Calculated properties

Formula; Symmetry; System; Theory; Remark; Result
AgLiPtSb; F4̄3m, cubic; with the lattice vectors of PtPdAgSb; HSE06 hybrid DFT; -; calculated energy band gap 0.00 eV
AgHf₂Mo; P4/mmm, tetragonal; -; SCAN; -; ΔHf -0.15 eV/atom
AlAs₃Ga₇N₅; P3m1, trigonal; -3% equibiaxial strain in (0001); HSEsol; -; "D(E) averaged from about 0.4 eV below to about 0.4 eV above EF 0.056 states/eV per atom; strain energy 24.25 meV/atom; ⟨σ∥⟩ (tension positive) -9.290 GPa"
AuPdPt₁₀; C2/m, monoclinic; -; optB88-vdW; doubtful: it includes the strain energy of another functional's geometry; excess enthalpy over a mechanical mixture of Cmmm Pt₅Pd and Cmmm Pt₅Au 3.270 meV/atom